DFT results

Y2CdSe4 (P3m1) (at 1 GPa) was studied in revTPSS, where its directionally averaged hole effective mass (harmonic mean) equals 1.760 m_e.
BaSrTi₂O₆ (I4mm, No. 107) (uniaxial strain ∥ [100]: +1.5%) was studied in GLLB-SC, where its electron effective mass m* equals 0.79 m_e.